DFT (PBE) predicts that β-Cr2N (space group P-31m) has a density of states within about 0.2 eV of the Fermi level of 1.011 states/eV per atom.
DFT (PBE) predicts that Y2VCrO6 (space group P4/mmm) has a density of states within about 0.2 eV of the Fermi level of 0.335 states/eV per atom, a spin polarisation near the Fermi level of 38.09 % and a largest spin moment on one atom of 2.562 μB.
DFT-LDA predicts that ordered TiSi0.5Ge0.5 (space group Pmmm, No. 47) has a density of states within about 0.2 eV of the Fermi level of 0.584 states/eV per atom and a mean Fermi velocity of 3.813 10⁵ m/s.
vdW-DF-C09 predicts that InSb3Te6 (space group R3m, No. 160) (remark: doubtful) has a density of states within about 0.2 eV of the Fermi level of 0.075 states/eV per atom.
r2SCAN meta-GGA predicts that ordered Si0.5Sn0.5 (space group I-4m2, No. 119) has a density of states within about 0.2 eV of the Fermi level of 0.376 states/eV per atom and a mean Fermi velocity of 12.87 10⁵ m/s.
TPSS gives In2GaAlSb4 (space group P3m1) (-3.6% biaxial strain in the (11-20) plane) a density of states within about 0.2 eV of the Fermi level of 0.028 states/eV per atom.
DFT (PBE) gives Ag3Ni (space group Pnnm, No. 58) a density of states within about 0.2 eV of the Fermi level of 0.601 states/eV per atom.
DFT (PBE) gives Mn2NCl (space group P3m1, No. 156) a density of states within about 0.2 eV of the Fermi level of 0.592 states/eV per atom, a mean Fermi velocity of 1.946 10⁵ m/s, a spin polarisation near the Fermi level of 26.73 % and a largest spin moment on one atom of 3.265 μB.
DFT (PBE) predicts that VYO2Se2 (space group P-4m2, No. 115) (at 3 GPa) has a density of states within about 0.2 eV of the Fermi level of 0.678 states/eV per atom.
r²SCAN+rVV10 gives BiInCa4 (space group P4mm, No. 99) a density of states within about 0.2 eV of the Fermi level of 0.666 states/eV per atom.
r2SCAN meta-GGA predicts that WSiC2 (space group P6_3mc, No. 186) has a density of states within about 0.2 eV of the Fermi level of 0.335 states/eV per atom.
DFT (PBEsol) gives VTi4CN4 (space group Immm, No. 71) (-1% biaxial strain in the (001) plane) a density of states within about 0.2 eV of the Fermi level of 0.432 states/eV per atom, an energy relative to the unstrained cell of 3.844 meV/atom and a mean in-plane stress, positive in tension of -6.638 GPa.
r2SCAN meta-GGA predicts that Te (space group Pm-3m) has a density of states within about 0.2 eV of the Fermi level of 0.562 states/eV per atom and a mean Fermi velocity of 15.66 10⁵ m/s.
DFT (PBE) gives cubic elpasolite VKRb2F6 a density of states within about 0.2 eV of the Fermi level of 0.756 states/eV per atom, a spin polarisation near the Fermi level of 100 % and a largest spin moment on one atom of 1.653 μB.
RPBE gives manganese selenide (MnSe) (space group P6_3/mmc, No. 194) (+3.6% biaxial strain in the (11-20) plane) (remark: not the ground state) a density of states within about 0.2 eV of the Fermi level of 0.617 states/eV per atom, a mean Fermi velocity of 4.163 10⁵ m/s, a spin polarisation near the Fermi level of 6.21 % and a largest spin moment on one atom of 3.771 μB.
DFT (PBEsol) gives MnInSr2O5F (space group Pmmm, No. 47) (remark: not the ground state; doubtful) a density of states within about 0.2 eV of the Fermi level of 0.157 states/eV per atom and a spin polarisation near the Fermi level of 95.17 %.
r2SCAN meta-GGA gives tungsten phosphide (WP) (space group P6_3/mmc, No. 194) (at 2.5 GPa, started as wurtzite) a density of states within about 0.2 eV of the Fermi level of 0.903 states/eV per atom and a mean Fermi velocity of 4.322 10⁵ m/s.
WC gives CdInLi2 (space group Fm-3m, No. 225) (at 2 GPa) a density of states within about 0.2 eV of the Fermi level of 0.268 states/eV per atom.
GFN1-xTB (tight binding) gives TaSi3C2Ge2 (space group P3m1, No. 156) (at 12 GPa) a density of states within about 0.2 eV of the Fermi level of 0.486 states/eV per atom.
DFT (PBEsol) predicts that MoHfN2 (space group Pnnm, No. 58) has a density of states within about 0.2 eV of the Fermi level of 0.424 states/eV per atom.
DFT (PBEsol) predicts that TlZnGd (space group P6_3/mmc, No. 194) (remark: doubtful) has a density of states within about 0.2 eV of the Fermi level of 0.554 states/eV per atom and a spin polarisation near the Fermi level of -30.86 %.
r2SCAN meta-GGA gives HfC (space group Fm-3m) (on the lattice of TaC) a density of states within about 0.2 eV of the Fermi level of 0.120 states/eV per atom.
DFT (PBE) gives Ag3LiSn2H4 (space group C2, No. 5) a density of states within about 0.2 eV of the Fermi level of 0.206 states/eV per atom.
DFT (PBEsol) predicts that FeNi (space group R-3m, No. 166) (+2% uniaxial strain along [11-20]) has a density of states within about 0.2 eV of the Fermi level of 0.917 states/eV per atom, a mean Fermi velocity of 3.398 10⁵ m/s, a spin polarisation near the Fermi level of -49.00 %, a largest spin moment on one atom of 2.403 μB, an energy relative to the unstrained cell of 2.457 meV/atom and a uniaxial stress, positive in tension of 3.616 GPa. As measured, unstrained Fe0.5Ni0.5 (alloy, Fm-3m) has an ordered moment of 2.6 μB (for Fe, neutron diffraction and magnetometry).
r2SCAN meta-GGA gives Pt3TiSi4 (space group Pm, No. 6) (-2.25% biaxial strain in the (001) plane, other dimensions held) a density of states within about 0.2 eV of the Fermi level of 0.496 states/eV per atom and a mean in-plane stress, positive in tension of -9.709 GPa.
DFT (PBEsol) gives Ga4Ni3 (space group C2/m, No. 12) (+3% shear strain between [010] and [100]) a density of states within about 0.2 eV of the Fermi level of 0.460 states/eV per atom, an energy relative to the unstrained cell of 1.315 meV/atom and a shear stress of 1.009 GPa.
DFT (PBEsol) gives fcc yttrium trihydride (-1.2% biaxial strain in the (001) plane) a density of states within about 0.2 eV of the Fermi level of 0.081 states/eV per atom, an energy relative to the unstrained cell of 0.011 meV/atom and a mean in-plane stress, positive in tension of -0.204 GPa.
DFT (PBE) predicts that CoRu2 (space group P-3m1) has a density of states within about 0.2 eV of the Fermi level of 1.368 states/eV per atom, a mean Fermi velocity of 3.920 10⁵ m/s, a spin polarisation near the Fermi level of 1.58 % and a largest spin moment on one atom of 1.020 μB.
r2SCAN meta-GGA gives TaTiSeTe3 (space group P3m1, No. 156) (on the lattice of WTaSeTe3) a density of states within about 0.2 eV of the Fermi level of 0.695 states/eV per atom.
DFT-LDA gives PdIr3 (space group Pm-3m, No. 221) a density of states within about 0.2 eV of the Fermi level of 1.572 states/eV per atom, a mean Fermi velocity of 3.722 10⁵ m/s, a shear modulus (Hill average) of 158.7 GPa, a Young's modulus (Hill average) of 415.0 GPa, an elastic constant C11 of 508.6 GPa and an elastic constant C12 of 284.0 GPa.
AM05 gives Ag3Au (space group Cmmm, No. 65) (+1.2% shear strain between [010] and [100]) a density of states within about 0.2 eV of the Fermi level of 0.281 states/eV per atom, an energy relative to the unstrained cell of 0.303 meV/atom and a shear stress of 0.498 GPa.
DFT (PBE) predicts that ZnTa3 (space group Pmm2, No. 25) (on the lattice of Hf3Zn) has a density of states within about 0.2 eV of the Fermi level of 0.847 states/eV per atom and a mean Fermi velocity of 3.047 10⁵ m/s.